Computed values

Task: estimate the optB86b-vdW result for GaSI (Pnnm).
Answer: calculated band-gap energy 0.90 eV

Q: What does r2SCAN give for ordered Mg$_{0.5}$Zn$_{0.5}$Se (I-42d)?
A: The average volume per atom is 24.5 Å3/atom.

Task: estimate the r2SCAN result for the (010) face of Tb-Ag-Ga compound TbAgGa$_2$ (Pnma).
Answer: work function φ 4.12 eV

Task: estimate the r2SCAN+U result for LaFe3(BO3)4 (R32).
Answer: rigidity modulus 54 GPa and Young's modulus 147 GPa

Q: What does r2SCAN give for Mg5Se4S (R-3m)?
A: The magnetic moment is 0.00 μB per atom.

Q: What does r2SCAN+rVV10 give for the Nd-Pt-Al compound NdPtAl$_3$ (I4mm)?
A: The mass per unit volume is 7.10 g cm⁻³, the energy above the convex hull of competing phases is 7 meV/atom and the density of states at the Fermi level is 0.43 per eV per atom.

Q: What does rev-vdW-DF2 give for SiTe2 (Ibam)?
A: The calculated band-gap energy is 0.00 eV.

Q: What does derived from diffusion Monte Carlo on cohesion (with LDA's fixed nodes) and from the RPA on formation and cohesion (on r2SCAN's orbitals) give for ordered MgTe$_{0.2}$S$_{0.8}$ (I4/mmm)?
A: The cohesive energy missed by the RPA is 0.17 eV/atom.

Task: estimate the GW (G0W0@HSE06) result for Rb2Pb2O3 (I213).
Answer: calculated band-gap energy 3.39 eV

Task: estimate the r2SCAN result for Ca2AgZn3 (Cm).
Answer: magnetic moment 0.00 μB per atom

Q: What does G0W0@r2SCAN give for the yttrium aluminum oxide YAl$_3$O$_6$ (C2/c)?
A: The calculated smallest vertical QP gap minus fundamental QP gap (G₀W₀ without e–h interaction) is 0.29 eV.

Q: What does derived from diffusion Monte Carlo on cohesion (with LDA's fixed nodes) and from the RPA on formation and cohesion (on r2SCAN's orbitals) give for ordered MgTe$_{0.5}$Se$_{0.5}$ (P-4m2)?
A: The cohesive energy missed by the RPA is 0.18 eV/atom.